Simulation summary

magnesium boron nitride (Mg3BN3) (P63/m) / PET-OMat-S (machine-learned potential) / ΔHf: -0.89 eV atom⁻¹
InGaBAlAs4 (Pm) / DFT-PBEsol / ΔHf: -0.06 eV atom⁻¹
dihafnium nitride (Hf2N) (P-3m1) / hybrid DFT (HSE06) / ΔHf: -1.29 eV atom⁻¹
Zr2Ta2CoIrSi4 (C222) / hybrid DFT (HSE06) (remark: doubtful) / ΔHf: -0.55 eV atom⁻¹
BaSrFe4P2As2 (Amm2) / r2SCAN-L / ΔHf: -0.65 eV atom⁻¹
SrNi2As2 (P-3m1) / DFT-PBEsol / ΔHf: -0.59 eV atom⁻¹
RhAl3 (Pm-3m) / DFT-PBEsol / ΔHf: -0.49 eV atom⁻¹
KRhO2 (P-3m1) / DFT-PBEsol / ΔHf: -1.06 eV atom⁻¹